Simulation summary

La$_4$PN$_3$ in Pm$\bar{3}$m, no. 221 by DFT (PBE) (remark: doubtful: the cell and its end members may not have kept one structure) -> energy of mixing from LaN and LaP in the Fm-3m structure 232.4 meV/atom